Computed values

According to rVV10, the (10-10) surface of ZrCoZn [P-62m] (17.6 Å film) (remark: doubtful: it includes the strain energy of another functional's geometry) has a surface energy of 2.06 J/m^2. According to rVV10, AuBe5-type UPt5 has a DOS near E_F (about ±0.4 eV) of 1.481 states/eV per atom, a spin polarization around the Fermi energy of 57.33 % and a highest spin moment of any atom of 1.014 Bohr magnetons.